formula	space group	method	remark	result
orthorhombic Pt<sub>5</sub>Mn	Cmmm	DFT-LDA	doubtful: it includes the strain energy of another functional's geometry	formation energy -0.1 eV atom⁻¹
Sc2HfZrTi4Sb4	Amm2	PET-OMat-S (machine-learned potential)	-	S-wave velocity of the polycrystalline material 2.659 km/s; elastic Debye temperature θ<sub>D</sub> 321.6 K